Calculations on tetragonal As1 Au2 Cu1 S4 (I-42m, #121) with r2SCAN+SOC yield a density of states within about 0.2 eV of the Fermi level of 0.167 states/eV per atom.
With SOGGA, we obtain for Ti2ZnN MAX phase a density of states within about 0.2 eV of the Fermi level of 0.535 states/eV per atom.